| compound | space group | method | result |
|---|---|---|---|
| Zr2SeS2 | Immm | r2SCAN | minimum plasma energy over polarizations 2.60 eV; solar absorptivity of a planar surface 52 %; daylight transmittance at a film thickness of 200 nm 1 % |
| MgBeN | R-3m | r²SCAN+rVV10 | minimum plasma energy over polarizations 1.06 eV; solar absorptivity of a planar surface 48 %; Q_LSP (−ε′/ε″) at 633 nm 0.81; reflectance R at λ = 633 nm 58 % |
| LiCuSb | P63mc | r2SCAN | minimum plasma energy over polarizations 5.40 eV; solar absorptivity of a planar surface 38 %; Q_LSP (−ε′/ε″) at 555 nm 1.72; reflectance R at λ = 555 nm 60 %; daylight transmittance at a film thickness of 10 nm 73 %; polarization contrast in reflectance at 555 nm 28 points |
| Ba2HgSbO6 | R-3 | r2SCAN | minimum plasma energy over polarizations 2.58 eV; solar absorptivity of a planar surface 68 %; daylight transmittance at a film thickness of 200 nm 27 % |